First-principles data

According to r²SCAN, La4PdPt2 (space group C2/m) has a nearest neighbours (Pd–Pt) of 2.94 Å and a nearest neighbours (La–Pt) of 2.95 Å.
According to r²SCAN, AuMgZr (space group P6₃/mmc, hexagonal) has a nearest neighbours (Zr–Au) of 2.78 Å and a nearest neighbours (Mg–Mg) of 2.94 Å.
At the r2SCAN+rVV10 level, LaP₂S₇Tl₂ (space group C2/m, monoclinic) shows a nearest neighbours (P–S) of 2.00 Å, a nearest neighbours (La–S) of 2.90 Å and a nearest neighbours (Tl–S) of 3.13 Å.
According to r²SCAN, ErZn₁₂ (space group I4/mmm, tetragonal) has a nearest neighbours (Zn–Zn) of 2.54 Å and a nearest neighbours (Er–Zn) of 3.09 Å.
At the r²SCAN level, RhAg4Zn5 (space group P4/mmm) shows a nearest neighbours (Rh–Zn) of 2.57 Å and a nearest neighbours (Ag–Zn) of 2.72 Å.
According to r2SCAN+rVV10, C14H8CuN8 (space group Cc) has a nearest neighbours (C–H) of 1.08 Å, a nearest neighbours (C–N) of 1.17 Å and a nearest neighbours (Cu–N) of 1.95 Å.
According to r²SCAN, Mo2Fe3Ni (space group P63/mmc) has a nearest neighbours (Fe–Fe) of 2.31 Å, a nearest neighbours (Fe–Ni) of 2.41 Å and a nearest neighbours (Mo–Ni) of 2.75 Å.
At the r²SCAN level, Eu₅Pt₂ (space group C2/c, monoclinic) shows a nearest neighbours (Eu–Pt) of 2.96 Å.
According to r2SCAN+rVV10, AgSbSr (space group P6₃/mmc, hexagonal) has a nearest neighbours (Ag–Sb) of 2.75 Å and a nearest neighbours (Sr–Ag) of 3.48 Å.
At the r2SCAN+rVV10 level, C₁₀H₈CdCl₄N₂ (space group P2₁/c, monoclinic) shows a nearest neighbours (H–C) of 1.08 Å, a nearest neighbours (N–C) of 1.34 Å, a nearest neighbours (C–C) of 1.39 Å, a nearest neighbours (C–Cl) of 1.73 Å, a nearest neighbours (N–Cd) of 2.37 Å and a nearest neighbours (Cd–Cl) of 2.64 Å.
According to r2SCAN+rVV10, RbCaHgCl5 (space group C2/c) has a nearest neighbours (Hg–Cl) of 2.50 Å, a nearest neighbours (Ca–Cl) of 2.63 Å and a nearest neighbours (Rb–Cl) of 3.22 Å.
According to r²SCAN, Cs₂N₁₂Sr (space group Cmcm, orthorhombic) has a nearest neighbours (N–N) of 1.17 Å, a nearest neighbours (Sr–N) of 2.66 Å and a nearest neighbours (Cs–N) of 3.16 Å.
According to r²SCAN, CsGaSn2F8 (space group P-1) has a nearest neighbours (Ga–F) of 1.89 Å, a nearest neighbours (Sn–F) of 2.01 Å and a nearest neighbours (Cs–F) of 2.92 Å.
According to r²SCAN, InSc₂Y (space group I4̄m2, tetragonal) has a nearest neighbours (Sc–In) of 3.27 Å and a nearest neighbours (Y–Sc) of 3.27 Å.
According to r²SCAN, Ho₄O₄Se₄Ti (space group C2/m, monoclinic) has a nearest neighbours (Ti–O) of 1.90 Å, a nearest neighbours (Ho–O) of 2.20 Å, a nearest neighbours (Ti–Se) of 2.62 Å and a nearest neighbours (Ho–Se) of 3.00 Å.
At the r²SCAN level, RuSSe (space group P2₁3, cubic) shows a nearest neighbours (Se–S) of 2.34 Å and a nearest neighbours (Ru–S) of 2.38 Å.
At the r2SCAN+rVV10 level, K3Ag2CdCl9 (space group P-3m1) shows a nearest neighbours (Ag–Cl) of 2.51 Å, a nearest neighbours (Cd–Cl) of 2.56 Å and a nearest neighbours (K–Cl) of 3.57 Å.
According to r²SCAN, W11MoO36 (space group Pmmm) has a nearest neighbours (Mo–O) of 1.90 Å and a nearest neighbours (W–O) of 1.90 Å.
According to r2SCAN+rVV10, AlK₂RbSb₂ (space group Ibam, orthorhombic) has a nearest neighbours (Al–Sb) of 2.75 Å, a nearest neighbours (K–Sb) of 3.43 Å and a nearest neighbours (Rb–Rb) of 3.58 Å.
At the r2SCAN+rVV10 level, C₁₄H₁₂ClNO (space group Pc, monoclinic) shows a nearest neighbours (H–O) of 1.02 Å, a nearest neighbours (C–H) of 1.08 Å, a nearest neighbours (C–N) of 1.29 Å, a nearest neighbours (C–O) of 1.34 Å, a nearest neighbours (C–C) of 1.38 Å and a nearest neighbours (C–Cl) of 1.74 Å.
According to r²SCAN, OsSc₂Zn (space group P4/mmm, tetragonal) has a nearest neighbours (Sc–Os) of 2.77 Å and a nearest neighbours (Sc–Zn) of 2.91 Å.
According to r²SCAN, Ir₂Ru (space group P3̄m1, trigonal) has a nearest neighbours (Ru–Ir) of 2.68 Å.
At the r²SCAN level, Mg16MnAl12 (space group R3m) shows a nearest neighbours (Al–Al) of 2.65 Å, a nearest neighbours (Mg–Al) of 2.87 Å, a nearest neighbours (Mg–Mn) of 2.87 Å and a nearest neighbours (Mg–Mg) of 3.00 Å.
According to r²SCAN, O₁₂P₃RbTh₂ (space group C2/c, monoclinic) has a nearest neighbours (P–O) of 1.52 Å, a nearest neighbours (Th–O) of 2.36 Å and a nearest neighbours (Rb–O) of 2.86 Å.